bimolecular surface reaction of MoO<sub>2</sub>F<sub>2</sub> and Si(CH<sub>3</sub>)<sub>3</sub> adsorbates to MoO<sub>2</sub>F and SiF(CH<sub>3</sub>)<sub>3</sub> adsorbates on the (110) face of molybdenum; rev-vdW-DF2 (remark: this method missed its lab check; a lower minimum lies just before the saddle; only an estimate, as no saddle converged; further bonds break past the saddle); reaction barrier referenced to the separately adsorbed reactants 1.53 eV
C<sub>2</sub>H<sub>2</sub>* + O* → CHC* + OH* on Cu(111); optB88-vdW//rev-vdW-DF2 (remark: the same calculation in rev-vdW-DF2 missed its lab check); reaction barrier referenced to the separately adsorbed reactants 1.17 eV
reaction IrCp(CO)2* + H* → Ir(CO)2* + CpH* on Ir(211); r2SCAN+rVV10//rev-vdW-DF2 (remark: the same calculation in rev-vdW-DF2 missed its lab check; a pose with a barely broken bond is lower; the saddle is only one stage's, and another may be higher; DFT didn't follow the whole path); reaction barrier referenced to the separately adsorbed reactants 1.15 eV
reaction Ru(cymene)(chd)* + O* → Ru(cyclo[CH2CHCHCHCHCH])(cymene)* + OH* on Ru(10-15), chd: 1,3-cyclohexadiene, cymene: p-cymene; optB88-vdW//rev-vdW-DF2 (remark: the same calculation in rev-vdW-DF2 missed its lab check; the barrier may be far too high, as the path may not begin at the reactant's lowest pose); reaction barrier referenced to the separately adsorbed reactants 1.41 eV
conversion of adsorbed TaBr5 and adsorbed AlCl3 into adsorbed AlBrCl3 and adsorbed TaBr4 on Al-terminated Al3Ta(110); r2SCAN+rVV10//rev-vdW-DF2 (remark: the same calculation in rev-vdW-DF2 missed its lab check; close to its periodic image, so may depend on the cell's size; further bonds break past the saddle); reaction barrier referenced to the separately adsorbed reactants 0.66 eV
cyclo[CCH<sub>2</sub>CH<sub>2</sub>CHCHCHCH<sub>2</sub>CH]_ad + O_ad → cyclo[CCCH<sub>2</sub>CH<sub>2</sub>CHCHCHCH<sub>2</sub>]_ad + OH_ad on the (211) surface of Rh; RPBE//rev-vdW-DF2; reaction barrier referenced to the separately adsorbed reactants 1.21 eV
reaction MoI4* + SiH3* → MoI3* + SiH3I* on Si-terminated hexagonal MoSi2(10-11); optB88-vdW//rev-vdW-DF2 (remark: the same calculation in rev-vdW-DF2 missed its lab check; the surface itself rearranges; close to its periodic image, so may depend on the cell's size; only an estimate, as no saddle converged; further bonds break past the saddle); reaction barrier referenced to the separately adsorbed reactants 1.34 eV
reaction Ti(N(CH3)2)2Cl* + Al(CH3)2Cl2* → Ti(N(CH3)2)2(CH3)Cl* + Al(CH3)Cl2* on Al-terminated γ-TiAl(110); r2SCAN+rVV10//rev-vdW-DF2 (remark: the same calculation in rev-vdW-DF2 missed its lab check; the energy of spin polarization is rev-vdW-DF2's; the program warned about an electronic state; close to its periodic image, so may depend on the cell's size; only an estimate, as no saddle converged; the slab's lower magnetic state isn't used); reaction barrier referenced to the separately adsorbed reactants 1.09 eV
the reaction Ti(CH3)2* + H* → Ti(CH3)* + CH4* on Al-terminated Al3Ti(110); RPBE//rev-vdW-DF2 (remark: the saddle is only one stage's, and another may be higher; a lower minimum lies just before the saddle; DFT didn't follow the whole path); reaction barrier referenced to the separately adsorbed reactants 0.59 eV
WHCl<sub>4</sub>* + H* → WCl<sub>4</sub>* + H<sub>2</sub>* on W(110); r2SCAN+rVV10//rev-vdW-DF2 (remark: the same calculation in rev-vdW-DF2 missed its lab check; only an estimate, as no saddle converged); reaction barrier referenced to the separately adsorbed reactants 1.36 eV